Computed values

Fe_1 on Rh(111) by DFT-PBEsol => shortest interatomic distance to Rh at the top of the lowest hopping barrier 2.28 Å, perpendicular height at the transition state for the most favourable hop, referenced to the clean surface's highest atom 1.78 Å, net Bader charge at the saddle point of the lowest-energy hopping path 0.49 e, abs(ms) of the adatom from Hirshfeld partitioning, saddle point of the lowest-barrier hop 3.35 Bohr magnetons